PBEsol predicts that V₂BaAs₂ in #139 has a ρ_calc of 6.35 g/cm³ and a density of states at the Fermi level of 0.67 per eV per atom.
r2SCAN predicts that MgCaLi₂N₂ in #122 has a mean atomic volume of 12.1 Å³ per atom.